Computed values

Cr2Ga2Se3S3 (space group Cm) was studied in PBE0-1/3 (remark: doubtful: it includes the strain energy of another functional's geometry), where its alloy formation enthalpy from the Cmc21 parent compounds CrGaSe3 and CrGaS3 equals 11.11 meV atom⁻¹.